Calculations on a Zr dopant on a Hf site complexed with interstitial H in baddeleyite-type HfO2 (charge 0, spin 1/2, about C1 symmetry, nucleus: Hf with 7 O at 2.06 to 2.25 Å, 3.23 Å from the atom with the most spin) with HSE06 hybrid DFT (remark: hardly checked against measurements for such a metal; this charge is never the stable one; the isotropic part lacks core polarization) yield an isotropic hyperfine coupling constant of ¹⁷⁷Hf of -11.7 MHz and a ¹⁷⁷Hf dipolar HFC A_dip (A∥ = A_iso + 2A_dip) of 3.12 MHz.